Q: What does TASK on r2SCAN+rVV10 geometries give for a short-circuited Pt(111)/wurtzite Al0.67Sc0.33N(0001)/Pt(111) capacitor (8 cation planes thick, ordered alloy with zigzag chains of the rarer cation, fcc Pt strained to fit the film, abrupt single-domain model, with Al in place of all the outermost cations at its top interface, polarized toward the top interface) (remark: the same calculation in HSE06 missed its lab check)?
A: The EC − EF at the interface that the polarisation points away from is 2.22 eV, the electron SBH at the interface on the head side of the polarization vector is 2.41 eV, the Φp (P pointing away from the interface) is 1.66 eV and the hole Schottky barrier height with polarization pointing toward the interface is 1.47 eV.

Q: What does r2SCAN give for a Ga atom (bonded to 4 O; 3.79 Å from the defect) at an O vacancy holding one H (charge -1; as H on metal; the missing O was bonded to 3 Ga; nearest metals Ga at 1.4 Å, Zn at 2.0 Å, Ga at 2.3 Å, Zn at 3.0 Å and Ga at 3.2 Å) in In-Ga-Zn oxide (amorphous, 1:2:1 metal atomic ratio) (remark: such values missed their lab check; a learned potential made the glass; metals trap two of the electrons, and in HSE06 such forms are almost never as stable as charge +1; the sign means little, as η is near 1)?
A: The ⁷¹Ga NMR quadrupolar coupling parameter C_Q is -10.4 MHz and the EFG asymmetry parameter η is 0.97.

Task: estimate the r2SCAN+SOC + Boltzmann transport with a constant mean free path result for CaNi2Ge2 in I4/mmm, tetragonal (r2SCAN structure) (remark: not checked against measurements).
Answer: orbital MR (B ⊥ I, Bλ = 100 T nm, three-axis average) 1.0 %, orbital MR (B ⊥ I, Bλ = 1000 T nm, three-axis average) 32 %, orbital Δρ∥/ρ0 averaged over three axes at Bℓ = 100 T·nm 0.56 % and orbital Δρ∥/ρ0 averaged over three axes at Bℓ = 1000 T·nm 15 %

Q: What does rev-vdW-DF2//r2SCAN+rVV10 give for RuO4 adsorbed on a full inhibitor layer of 2,2,6,6-tetramethyl-3,5-heptanedione (enol) (bound by Hthd + OH* → C11H19O2* + H2O; 1.4 per nm²) on amorphous SiO2 with 4.1 OH per nm² (1.45 nm² cell) (remark: not checked against measurements; one patch of a glass that a learned potential made; the reference layer relaxed to a lower form; the slab has a lower form)?
A: The molecular adsorption energy (negative if bound) is -0.34 eV.

Task: estimate the ωB97X-D3(BJ) result for gaseous HfCp2(OMe)⁻ (singlet, anion of: bis(cyclopentadienyl)(methoxo)hafnium) (remark: more diffuse functions might bind the anion more; the ion is at best metastable).
Answer: Hf partial atomic charge (Hirshfeld) 0.30 e, least positive Hirshfeld charge on one cyclopentadienyl ligand -0.49 e, most positive Hirshfeld charge on one cyclopentadienyl ligand -0.47 e and Hirshfeld charge on the methoxy ligand -0.35 e

Q: What does B2GP-PLYP-D3(BJ)//ωB97X-D3(BJ) give for the gas-phase dissociative ionization e⁻ + BH2(OH) → BH2 + OH⁺ + 2 e⁻ (remark: not checked against measurements)?
A: The thermochemical threshold at 0 K is 19.34 eV.

Task: estimate the r2SCAN result for Ge at the Σ3 (111)[1-10] symmetric tilt grain boundary of bcc Mo (one solute atom per 0.69 nm²) (remark: not checked against measurements).
Answer: segregation energy to the free surface, referenced to a substitutional solute in bulk Mo, without solute migration to another surface site after cleavage (negative favours segregation) -1.00 eV

Task: estimate the DD-PBE0 on HSE06 geometries result for interstitial Re in diamond cubic Si in Fd-3m (charge 0, spin 1/2, about D2 symmetry, nucleus: Si with 4 Si at 2.35 to 2.36 Å, 5.95 Å from the atom with the most spin, mean of 4 alike) (remark: sensitive to the k-mesh; the isotropic part lacks core polarization).
Answer: isotropic hyperfine constant a(²⁹Si) -14.5 MHz and ²⁹Si dipolar hyperfine coupling T (A∥ = a_iso + 2T) -0.78 MHz

Task: estimate the PBEsol ΔSCF on r2SCAN geometries result for a Zr atom (bonded to 6 O at 2.02 to 2.16 Å; 3.4 Å from the defect's centre; 3.0 Å into the orthorhombic Hf0.5Zr0.5O2 from the electrode's outer plane that the polarization points towards) at Cl on O's site (1.5 Å into the orthorhombic Hf0.5Zr0.5O2 from the electrode's outer plane that the polarization points towards) in a stack of orthorhombic Hf0.5Zr0.5O2 between W(001) electrodes with 6.0 more O per nm² (remark: atoms' shifts narrowly missed their lab check; one small model of the interface; the stack has a lower, rebuilt form; includes a wider rearrangement of the stack; a final state screened by an electron from the metal, up to 1 eV under the poorly screened one; the oxide's binding energies are probably too high).
Answer: EB^F(Zr 3d, solid) − EB^V(Zr 3d, ZrF4 gas) -9.51 eV

Q: What does HSE06 give for a complex of one oxygen vacancy and one added nitrogen atom near the boundary between an amorphous Al2O3 film and bixbyite-phase In2O3(001) (5.2 Å into the amorphous Al2O3 from interface 1) (remark: one site in one model; this method missed its lab check)?
A: The A_iso(14N) of the atom with the highest spin population, q = 0 is 22.6 MHz.

Q: What does transition-state theory on rev-vdW-DF2//r2SCAN+rVV10 give for the reaction [C4H7O]* + Mo(cht)(CO)3 → [C4H7O]Mo(cht)(CO)2* + CO (Mo(cht)(CO)3 = tricarbonyl(cycloheptatriene)molybdenum) at a full inhibitor layer of butanal (bound by butanal → C4H7O* + ½ H2; 5.6 per nm²) on clean TiN(100) (1.78 nm² cell, gas at 10 Pa) (remark: not checked against measurements; a spectator ligand has slipped on or left its metal; with estimated vibrations)?
A: The log10 kr (reverse reaction, kr in s⁻¹) at 250 °C is 7.6 and the base-10 logarithm of the reactive sticking coefficient, 250 °C is -34.3.

Q: What does r2SCAN+rVV10 give for a free-standing (101) film of 6 cation layers cut from polar orthorhombic (Pca21) ZrO2 (polar axis c, with 1 × (F⁻ added on the positive face and O replaced by F on the negative face) per 37 Å² cell) (remark: not checked against measurements; the k-mesh can miss a band edge)?
A: The ionization potential E_vac − E_VBM at the positively polarized surface is 6.71 eV, the ionization energy of the negative polar surface is 7.49 eV, the χ (P⁺ surface) is 2.65 eV, the Eea (negatively polarised face) is 3.42 eV and the theoretical Eg (counting any surface states) is 4.06 eV.

Q: What does r2SCAN ΔSCF on r2SCAN+rVV10 geometries give for an N atom (in C6H16N, which has no bond to the surface; bonded to H and 3 C) of reacted NEt3 (turned into C6H16N (with H from the slab, with no bond to the surface)) on ruthenium (0001) bearing a complete H adlayer in the fcc positions (coverage 0.99 per nm²) (remark: its lab check passed, but had no case like this; other products may be lower; the hole is probably overscreened in this small cell; a charge-transfer final state, so the main line may lie higher)?
A: The N 1s core-level binding energy (CLBE, Fermi-level reference, aligned to one measured peak) is 402.77 eV.

Q: What does RPBE ΔSCF on r2SCAN+rVV10 geometries give for a surface Ru atom (bonded to 6 Al and 4 Ru, and to 2 C of the adsorbate; 0.2 Å above the adsorbate-free surface's top heavy atom) beside reacted MgCp2 (split into C5H5Mg (on Al and Ru) and C5H5 (on Ru)) on clean RuAl(110) (coverage 1.00 per nm²) (remark: its lab check passed, but had no case like this; other products may be lower)?
A: The binding energy offset of the ruthenium 3d5/2 photoemission peak from the substrate's own peak is 0.30 eV.

Task: estimate the LDA result for polar orthorhombic (Pca21) HfO2 with Co on 9.38% of the cation sites and compensating vacancies on 4.69% of the O sites (stress-free, one quasi-random Hf29Co3O61 cell) (remark: not checked against measurements).
Answer: theoretical Eg (counting any defect levels) 0.01 eV

Task: estimate the HSE06 (partly with r2SCAN force constants) + T-matrix and Boltzmann transport result for Be on C's site in C in Fd-3m (charge -2, no free-carrier scattering, 1e20 defects/cm³) (remark: the same calculation in r2SCAN missed its lab check on dopants that give free carriers; from a small supercell, whose images affect the defect strongly).
Answer: κL (300 K, defect mass perturbation only) 2430 W/mK and lattice thermal conductivity κL at 300 K including only the force-constant perturbation of the defect 1420 W/mK

Q: What does HSE06 + transition-state theory with a kT/h prefactor give for an O vacancy near the interface of amorphous SiO2 on amorphous InGaZnO4 (0.8 Å into the amorphous InGaZnO4 from interface 1, total charge +2, reaction: among the atoms of H in the O vacancy + H on a nearby anion, a step that breaks In-O, Zn-O, Zn-O, O-H and Si-H and forms Ga-O, In-O, Zn-O, O-H and Si-H) (remark: one path at one site in one model; a more direct path may be much lower; an end point may not be fully relaxed; may include a change elsewhere in the stack; more than one step, with one saddle converged; not checked against measurements)?
A: The log10 kr (s⁻¹, ZPE-corrected, T = 125 °C) is 1.0 and the log10 kr (s⁻¹, ZPE-corrected, T = 400 °C) is 6.1.

Q: What does r2SCAN + T-matrix and Boltzmann transport give for a Hf atom occupying a C lattice site in 3C-carborundum (charge +2, Hf relaxed off the site, like an interstitial beside a vacancy, no free-carrier scattering) (remark: this method missed its lab check on dopants that give free carriers; the defect's scattering is probably a little low; may not be converged in the phonon mesh)?
A: The defect concentration for a 10% reduction in lattice thermal conductivity at 300 K is 8.7e+17 cm⁻³ and the defect concentration for a 50% reduction in lattice thermal conductivity at 300 K is 1.8e+19 cm⁻³.

Task: estimate the B2GP-PLYP-D3(BJ)//ωB97X-D3(BJ) result for gaseous TiF4(PMe3) (name: tetrafluoro(trimethylphosphine)titanium) (remark: not checked against measurements).
Answer: ionisation energy (vertical) 9.65 eV, adiabatic ionization energy (cation is a weakly bound complex of fragments) 8.18 eV, vertical electron affinity (VEA) 0.24 eV, electron affinity E(optimized neutral) − E(optimized anion) 1.13 eV and vertical detachment energy (VDE) of the anion 1.92 eV

Task: estimate the PBEsol result for Ca migration by the interstitial mechanism in InGaZnO4 in P2/m (with its cations ordered, path: the lowest for long-range travel along one line, charge +2) (remark: a rival form or path lies close; not checked against measurements).
Answer: pressure derivative of the migration barrier, dE_m/dP 0.1 Å³, slope of migration energy vs. tensile biaxial strain in the (001) plane -30 meV/% and strain sensitivity of the diffusion (migration) barrier, ∂Em/∂ε, uniaxial stress along [100], tension positive -5 meV/%

Q: What does r2SCAN+rVV10 give for a freestanding anatase (I41/amd) TiO2 (101) slab with 4 cation layers (2×1 cell, with 1 × (O replaced by 2 F) on each face per 39 Å² cell) (remark: not checked against measurements)?
A: The avg. bond length of surface F (bound to 1 cation) is 1.76 Å, the ⟨q_Bader⟩ for surface F coordinated by 1 cation is -0.58 e, the average bond length of 2-fold coordinated surface F is 1.99 Å, the mean net Bader charge of surface F coordinated to 2 metal atoms is -0.71 e, the average bond length of 2-fold coordinated surface O is 1.82 Å and the mean net Bader charge of surface O coordinated to 2 metal atoms is -1.01 e.

Q: What does RPBE on rescaled r2SCAN geometries give for a free-standing 0.73 nm thick (11-20) film of TaN in P-6m2 (5 atomic layers, 300 K, current along [0001]) (remark: not checked against measurements; functionals differ widely on its moments; very sensitive to the Fermi level)?
A: The width-normalised ballistic conductance for a chemical potential shift of -0.2 eV is 5.78 G₀/nm, the width-normalised ballistic conductance for a chemical potential shift of -0.1 eV is 5.72 G₀/nm, the width-normalised ballistic conductance for a chemical potential shift of +0.1 eV is 4.10 G₀/nm and the width-normalised ballistic conductance for a chemical potential shift of +0.2 eV is 4.52 G₀/nm.

Q: What does r2SCAN + Landauer transport give for the (023) twin boundary in TiSi2 with the C54 structure (with a the shortest axis and c the longest) (remark: this method missed its lab check on pure metals' clean boundaries)?
A: The areal resistance is 2.04 fΩ m², the electron reflection coefficient R (mean) is 55.0 % and the area-normalised Landauer conductance, G/A is 0.2691 ×10¹⁵ S/m².

Q: What does a collision-limit estimate on PBE0-D3(BJ) with Lindemann falloff give for the gas-phase reaction NbF3 → NbF2 + F (remark: not checked against measurements; a ground state's spin is unsure)?
A: The decadic logarithm of the maximum rate coefficient in s⁻¹ at 300 °C in 100 Pa of N2 is -35.1.